Calculated properties

C11H12F3NO2 [P21] / r2SCAN+rVV10 / formation energy -0.34 eV atom⁻¹
orthorhombic VNiPt [Imm2, #44] / r2SCAN / CIE L* 84 / color coordinate a* -1 / CIELAB yellow-blue coordinate b* -4 / CIELAB chroma C* 4
orthorhombic Ni2ZnP [Pnma, #62] / r2SCAN / elastic stiffness C44 92.1 GPa / elastic stiffness C55 52.5 GPa / elastic stiffness C66 92.7 GPa
Li2(NH3BH3)(BH4)2 [Pnma] / r2SCAN / N–H nearest-neighbor distance 1.02 Å / B–H nearest-neighbor distance 1.21 Å / Li–H nearest-neighbor distance 1.95 Å
monoclinic manganese bismuth selenide (Bi2MnSe4) [C2/m, #12] / r2SCAN+rVV10 / elastic stiffness C11 75.1 GPa / elastic stiffness C12 27.1 GPa / elastic stiffness C13 32.6 GPa / elastic stiffness C22 95.1 GPa / elastic stiffness C23 41.7 GPa / elastic stiffness C33 69.9 GPa
orthorhombic CaIrGe2 [Cmcm, #63] / r2SCAN / calculated E_gap with SO coupling 0.00 eV
monoclinic Lu3IrO7 [P2_1/m, #11] / r2SCAN / largest on-site spin moment (sphere-integrated) 0.80 μ_B / total energy of the lowest non-AM ordering minus that of the lowest AM ordering -2.7 meV per magnetic atom
orthorhombic La6Mg5Sn [Cmmm, #65] / r2SCAN / R at λ = 450 nm 54 % / R at λ = 550 nm 58 % / R at λ = 633 nm 60 % / R at λ = 650 nm 60 %
cubic HfRh2Cu [Fm-3m, #225] / r2SCAN / average QTAIM charge of Hf 1.74 e / average QTAIM charge of Rh -0.88 e / average QTAIM charge of Cu 0.02 e
tetragonal Sc2Ti2CSb2 [I4/mmm, #139] / r2SCAN / magnitude of e²qQ/h at the Sb site 8.54 MHz / highest pure quadrupole resonance frequency of antimony 2.40 MHz
orthorhombic Sc6SnSi2 [Immm, #71] / r2SCAN / smallest silicon–silicon separation d_min 2.37 Å / Sc–Si nearest-neighbor distance 2.67 Å / Sc–Sn nearest-neighbor distance 3.00 Å
triclinic C13H11ClN2O7 [P-1, #2] / r2SCAN+rVV10 shifted to the HSE06 gap / photon energy at which the direct absorption coefficient reaches 1 μm⁻¹ 3.79 eV / calculated onset–gap separation (E_onset − E_gap) 0.06 eV / photon energy at which the direct absorption coefficient reaches 10 μm⁻¹ 4.09 eV / direct absorption coefficient at 589 nm 0.00 per μm / ideal solar cell efficiency for a 0.5 μm thick absorber with direct absorption only 0.3 %
tetragonal LaBiSb2 [P4/mmm, #123] / r2SCAN+rVV10 / band center ε_6p − EF of occupied Bi states -2.97 eV / antimony 5s occupation number per atom 1.7 / band center ε_5s − EF of occupied Sb states -9.08 eV / antimony 5p occupation number per atom 3.3 / band center ε_5p − EF of occupied Sb states -2.68 eV
monoclinic C8H16 [P2_1/c, #14] / r2SCAN+rVV10 / electron DOS mass mde 3.4 m₀ / effective density of states at the conduction band edge at 300 K 1.6e+20 per cm³ / energy distance from the lowest conduction band to the next 0.00 eV / mh 2.5 m₀ / hole DOS mass mdh 3.2 m₀ / NV (300 K) 1.4e+20 per cm³
Ba2Al3O6F [P-1] / r2SCAN / fluorine 2p occupation number per atom 5.8 / occupied F 2p band center relative to the valence band maximum -2.44 eV
tetragonal ScHfTi2As2 [I4mm, #107] / r2SCAN / Sc 3d projected DOS at the Fermi level (states/eV per Sc atom) 0.35 / Hf 5d projected DOS at the Fermi level (states/eV per Hf atom) 0.57 / Ti 3d projected DOS at the Fermi level (states/eV per Ti atom) 0.67 / As 4s projected DOS at the Fermi level (states/eV per As atom) 0.004 / As 4p projected DOS at the Fermi level (states/eV per As atom) 0.042